r2SCAN gives rhombohedral KBiO3 [R-3, rhombohedral] a V/N of 17.1 Å3/atom.

r2SCAN gives cubic VGa4(1 1 0) surface [Im-3m, cubic] a work function Φ of 4.29 eV.